Computed values

| formula | space group | system | method | remark | result |
|---|---|---|---|---|---|
| an adatom of In on free-standing monolayer 1T-SnSe2 | - | - | rev-vdW-DF2 | such values missed their lab check | transition level ε(+2/+1) measured from the VBM -1.02 eV; transition level ε(+2/+1) measured down from the CBM 1.74 eV; (+2/+1) charge transition level relative to the vacuum level -7.20 eV |
| (-111) face of bare monoclinic ZrO2 | - | ordered monolayer of the carboxylic acid C13H23F3O2 (R-COOH → RCOO* + H*, R = 12,12,12-trifluorododecyl, H* on a surface anion) | rev-vdW-DF2 | this kind of calculation missed its lab check | packing density with the lower energy per molecule (2.25 vs. 4.51) 2.25 molecules/nm² |
| hydroxylated α-cristobalite SiO2(101) (single silanols, 4.9 OH/nm²) | - | In atom (in CH5InN; bonded to N and C, and to 2 O of the surface) of the adsorbed product of the step O-InMe2* + NH3 → O-InMe(NH2)* + CH4 (earlier: InMe3 binds at O-H and loses Me as CH4), coverage 0.61 per nm² | r²SCAN ΔSCF on r²SCAN+rVV10 geometries | its lab check passed, but had no case like this; its calibration, in a metal, may not carry over; the product may have lower forms | In 3d5/2 binding energy (referenced to the vacuum level of the adsorbate-free surface, calibrated to one measured line) 451.15 eV |
| an extra Pd atom in amorphous Ru70Ta30 | - | relaxed from the largest voids, mean over sites | RPBE on r²SCAN geometries | not checked against measurements; a learned potential made the glass | solution energy referenced to bulk Pd 0.20 eV |
| third transition state in the aqueous oxidation of the Ge-Ge bond of GeH2(OH)-GeH3 (a cluster model of germanium) by H2SO5 | - | 3 further explicit waters, etchant at 1 mol/L, its parts already together, multistep oxidation; at this point: 2 Ge-O bonds form, Ge-Ge breaks, O-O breaks and H transfer | ωB97M-V/SMD//B3LYP-D4 | probably too high, as this functional overestimates saddles with a long O-O bond | Wiberg bond index of the Ge–Ge bond to the leaving group 0.65; partial charge on the central Ge from IAO population analysis 0.81 e; intrinsic atomic orbital (IAO) charge of the departing germanium 0.36 e; WBI of the forming Ge–O bond 0.09 |
| lone In adatom at a step of Nb(110) whose edge runs along a close-packed row | - | - | r²SCAN+rVV10 | this method missed its lab check on barriers; the slab's magnetism may be an artefact | E_a for hopping along the step foot 0.282 eV |
| 4H-SiC | P63mc | P on C's site next to Sc on Si's site, on the quasi-cubic site of C and the quasi-cubic site of Si, net spin 1 μB at charge +1 and 0 μB at charge 0 | HISS | such values missed their lab check | PL FWHM (0 K, electron capture, initial charge +1) 0.44 eV |
| monoclinic hafnium dioxide | P21/c, no. 14 | Zr at the Hf position paired with La at the Hf position (ZrHf–LaHf), charge -1 | DFT (r2SCAN) | such values missed their lab check | ΔE_B(O 1s) w.r.t. perfect bulk (initial-state approx., 1 atom, 4.3 Å from defect center) -0.31 eV |
| non-crystalline In–Ga–Zn oxide with [In]:[Ga]:[Zn] = 5:1:6 | - | Zn atom (neighbours O at 1.90, 1.93 and 1.94 Å; nearest metal In at 2.75 Å; 1.9 Å from the defect) at an O vacancy holding one H (charge 0; as H on metal; the missing O was bonded to 2 In and 2 Zn; nearest metals Zn at 1.9 Å, In at 2.0 Å, In at 2.0 Å, Zn at 2.3 Å and Zn at 3.1 Å) | HSE06 on r²SCAN geometries | a learned potential made the glass; it may ionize in a larger cell; this form is never the stable one in HSE06 | s-projected atomic spin population (PAW sphere) 0.033 electrons; p-orbital spin population in the atom's PAW sphere 0.045 electrons; d spin density integrated over the atom's PAW sphere 0.008 electrons |
| Ag | Fm-3m | V migration by the vacancy mechanism, path: the lowest for long-range travel, on Ag's site, paired with a vacancy of Ag | RPBE | - | migration barrier E_m 0.76 eV |
| CCHCHC/Ni2Al3(10-11) (Al-terminated) | - | - | rev-vdW-DF2 | this method missed its lab check | ΔE_form (ref. CH4(g) and H2(g)) 4.56 eV |
| the aqueous cleavage of the Si-Ge bond of SiH(GeH3)(OH)-GeH3 (a cluster model of SiGe) by HF2⁻ with NH4⁺ | - | 3 further explicit waters, etchant at 1 mol/L, its parts already together, associative path | PBE0-D3(BJ)/SMD//B3LYP-D4 | this method missed its lab check | Gibbs free energy change from the separated reactants to the product complex at 25 °C -63.2 kJ mol⁻¹ |
| third activated complex formed as the OH⁻ ion breaks the Si–N bond of SiF3-NHSiH3 (a cluster mimicking silicon nitride) in aqueous solution | - | 2 further explicit waters, etchant at 1 mol/L, associative path; at this point: Si-N breaks and H transfer | ωB97M-V/SMD//B3LYP-D4 | - | WBI of the Si–N bond to the leaving group 0.40; partial charge on the central Si from IAO population analysis 1.98 e; intrinsic atomic orbital (IAO) charge of the departing nitrogen -0.96 e |
| the reaction SiI2OCH(CH2N(CH3)2)(CH3)* → SiIOCH(CH2N(CH3)2)(CH3)* + I* on Ni/Si-terminated NiSi(010) (axes b < a < c) | - | - | harmonic transition-state theory on RPBE//rev-vdW-DF2 | the surface itself rearranges; may include a sideways shift of the top layer, which this method favours | log10 k_fwd (s⁻¹) at 200 °C 11.0; log10 k_fwd (s⁻¹) at 300 °C 11.3; log10 k_fwd (s⁻¹) at 400 °C 11.5 |
| reaction Ru(CH3)Cp(CO)2* → RuCp(CO)2* + CH3* on Ru(0001) precovered with 10.1 O per nm² | - | 1.59 nm² cell | harmonic transition-state theory on r²SCAN+rVV10//rev-vdW-DF2 | the same calculation in rev-vdW-DF2 missed its lab check on clean surfaces' barriers; may be too fast, as any rise to the separated fragments isn't counted | log10 k_fwd (s⁻¹) at 200 °C -1.6; log10 k_fwd (s⁻¹) at 300 °C 1.2; log10 k_fwd (s⁻¹) at 400 °C 3.2 |
| Si–Si bond cleavage by water in the Si cluster model Si(OH)3-Si(SiH3)3 in the aqueous phase | - | 3 further explicit waters, in pure water, associative path | r²SCAN-D4/SMD//B3LYP-D4 | this method missed its lab check | overall free-energy barrier ΔG‡ (25 °C, largest climb from the reactants or any earlier minimum) 59.6 kJ mol⁻¹; per-bond log10 TST rate (rate in s⁻¹) in water alone at T = 25 °C 2.3 |
| a-Si3N4 with coverages of 4.3 nm⁻² for F and 4.3 nm⁻² for NH | - | etch step (*N)2(*NH)SiF + HF(g) + HF(g) → (*N)(*NH)SiF2 + *NH + HF(g) (HF breaking the Si-N back bond (to *N), with a second HF as the proton's relay), at the Si that starts bonded to F at 1.59, N at 1.69, N at 1.80 and N at 1.84 Å, whose 1.80 Å bond breaks, 1.16 nm² cell | transition-state theory on HSE06-D3(BJ)//r²SCAN+rVV10 | r2SCAN+rVV10 missed its lab check on barriers; its edge-sharing tetrahedra may be unusually reactive; one patch of a glass that a learned potential made; one site of one small amorphous model; the surface is metastable, as it has a lower form | base-10 logarithm of the first-order rate constant in s⁻¹ for reaction of the adsorbed reactant at 25 °C -11.5; base-10 logarithm of the first-order rate constant in s⁻¹ for reaction of the adsorbed reactant at 250 °C -1.7; base-10 logarithm of the first-order rate constant in s⁻¹ for reaction of the adsorbed reactant at 600 °C 3.5 |
| non-crystalline In–Ga–Zn oxide with [In]:[Ga]:[Zn] = 3:2:1 | - | O atom (bonded to 2 In and 1 Ga; 3.59 Å from the defect) at an O vacancy (charge +2; the missing O was bonded to 1 In and 2 Ga; nearest metals Ga at 1.9 Å, Ga at 2.1 Å, In at 2.1 Å, In at 3.3 Å and Ga at 3.5 Å) | HSE06 on r²SCAN geometries | such values missed their lab check; a learned potential made the glass; includes a lasting rearrangement of the glass; the sign means little, as η is near 1 | C_Q(¹⁷O) 4.17 MHz |
| As vacancy in the interfacial region between HfO2 and the In-terminated InAs(001) substrate | - | 8.1 Å into the InAs from interface 1, the upper cation-terminated (001) face of InAs against HfO2, at a site bonded to 4 In, Fermi level at the VBM of InAs, against grey As | DFT (r2SCAN) | one site in one model; includes a wider rearrangement of the stack; not converged with the cell's size; not checked against measurements | ΔE_f, charge state -3 4.91 eV |
| diamond-cubic Ge | Fd-3m | C on Ge's site next to N on Ge's site, at the measured lattice, charge -1, C3v symmetry, atom: the defect's N, with 3 Ge as neighbours | DFT (r2SCAN) | a nearby empty level may soften the modes too much; the cell may be too small | single-atom spring constant k_max along the stiffest direction with all other atoms clamped 15.1 eV/Å²; self-force constant along the middle principal axis with the rest of the lattice frozen 15.1 eV/Å²; on-site force constant along the softest direction (all other atoms fixed) 2.83 eV/Å² |
| SiH3Cl(ads) on NiSi2(111) with Si termination and a precoverage of 15.6 Si/nm² | - | 1.15 nm² cell | rev-vdW-DF2 | - | adsorbate net charge from Bader charge analysis -0.04 e; adsorption-induced work function shift Δφ -0.18 eV; highest harmonic wavenumber of the adsorbate 2192 cm⁻¹ |
| parallel-plate capacitor of wurtzite-type Al0.67Sc0.33N(0001) with both Mo(110) plates grounded | - | 8 cation planes thick, ordered alloy with zigzag chains of the rarer cation, bcc Mo strained to fit the film, abrupt single-domain model, with Ru in place of the metal of the electrode's first plane at its top interface, polarized toward the top interface | RPBE on r²SCAN+rVV10 geometries | the same calculation in HSE06 missed its lab check; an electrode reconstructed | Schottky barrier for electrons Φ_Bn (P away from the contact) 0.92 eV; electron Schottky barrier height with polarization pointing toward the interface 1.17 eV; hole barrier Φ_h at the interface with negative bound polarization charge 2.08 eV; depth of the valence-band maximum below the electrode Fermi level (P toward the interface) 1.83 eV |
| reaction MoHCp(CO)3* → MoH(CO)3* + (Cp)* on Mo(110) precovered with 1.7 (Cp) per nm² | - | 1.75 nm² cell | r²SCAN+rVV10//rev-vdW-DF2 | the same calculation in rev-vdW-DF2 missed its lab check on clean surfaces' barriers; an adsorbed state may be short-lived; it may split as it lands; only an estimate, as no saddle converged | activation barrier relative to the adsorbed reactant 3.02 eV |
| amorphous In-Ga mixed oxide with a molar In-to-Ga ratio of 2:1 | - | H atom (of a hydroxyl; nearest O at 0.977 and 1.99 Å; its O has In at 2.13 Å (which has 5 O), In at 2.14 Å (6 O)) at interstitial H (charge +1; as a hydroxyl; nearest metals In at 2.6 Å, In at 2.8 Å, In at 2.8 Å, Ga at 3.3 Å and In at 3.6 Å) | DFT (r2SCAN) | such values missed their lab check, which had only other elements; a learned potential made the glass | C_Q(²H) 0.259 MHz; quadrupolar asymmetry parameter η_Q 0.07 |
| p(2×2)-reconstructed Si(100) slab (initially adsorbate-free, tilted dimers) with HBr added at an areal density of 5.1 nm⁻² | - | recoil ejection of SiHBr from the surface, kick along the outward normal to the group SiHBr as a whole, which has 2 Si-Si bonds to the surface and whose Si lies 2.12 Å below the highest atom, 1.18 nm² cell at 0 K | HSE06 on r²SCAN geometries | the same calculation in r2SCAN missed its lab check on differences between elements' cohesive energies | unrelaxed removal energy of neutral SiHBr (all atoms fixed) 4.19 eV |
| Mo3Al | Pm-3n, no. 223 | Ar interstitial (Ar_{i}), most stable site, Ar next to 3 Mo and 2 Al, Ar taken from Ar gas | r²SCAN+rVV10 on rescaled r²SCAN geometries | not checked against measurements | energy of solution ΔE_sol (ZPE not included) 12.59 eV; dissolution energy with r2SCAN zero-point correction 12.65 eV |
| non-crystalline Ga2O3 | - | O atom (bonded to 3 Ga; 2.92 Å from the defect) at interstitial H (charge +1; as a hydroxyl; nearest metals Ga at 2.4 Å, Ga at 2.5 Å, Ga at 3.0 Å, Ga at 3.1 Å and Ga at 3.2 Å) | LAK on r²SCAN geometries | such values missed their lab check; a learned potential made the glass | C_Q(¹⁷O) 4.04 MHz |
| homogeneous gas-phase protolytic reaction between GeClF3 and HF producing GeF4 and HCl | - | - | ωB97M-V//ωB97X-D3(BJ) | - | transmission coefficient κ (Eckart tunneling, highest TS, 100 °C) 1.3; transmission coefficient κ (Eckart tunneling, highest TS, 200 °C) 1.2; transmission coefficient κ (Eckart tunneling, highest TS, 300 °C) 1.1; transmission coefficient κ (Eckart tunneling, highest TS, 400 °C) 1.1 |
| tantalum(IV) carbide | Fm-3m, no. 225 | I bound to the C vacancy, I next to 6 Ta and 12 C, including the vacancy's formation, I taken from HI with release of H2, removed C referred to the pure element | PBEsol on rescaled r²SCAN geometries | not checked against measurements; the small cell strains the trapped impurity, raising its energy | energy of solution ΔE_sol (ZPE not included) 8.91 eV; dissolution energy with r2SCAN zero-point correction 8.95 eV |
| the reaction IrCp(CO)2* → Ir(CO)2* + (Cp)* on Ir(111) precovered with 1.2 (Cp) per nm² | - | 1.61 nm² cell | harmonic transition-state theory on optB88-vdW//rev-vdW-DF2 | the same calculation in rev-vdW-DF2 missed its lab check on clean surfaces' barriers; may be too fast, as any rise to the separated fragments isn't counted | log10(reaction probability per collision from the gas) at 300 °C, site blocking by the layer ignored 0.0 |
| InP | F-43m | ordered alloy with Y on 1 of 8 In sites, neutral In7YP8 cell of symmetry F-43m, in tension along [111], other stresses relaxed | DFT (r2SCAN) | - | smallest indium–phosphorus separation at maximum stress between atoms that were neighbours at zero strain 2.55 Å; maximum In–P bond length at peak stress (bonds as defined in the unstrained crystal) 3.06 Å; smallest yttrium–phosphorus separation at maximum stress between atoms that were neighbours at zero strain 2.71 Å; maximum Y–P bond length at peak stress (bonds as defined in the unstrained crystal) 2.87 Å |
| homogeneous gas-phase protolytic reaction between SiHCl3 and (CH3)3CNH2 producing SiHCl2NHC(CH3)3 and HCl | - | - | ωB97X-D3(BJ) | - | reaction entropy ΔS_r (298 K, 1 bar) -21.9 J/(mol K); zero-point energy correction to the reaction enthalpy -10.9 kJ mol⁻¹ |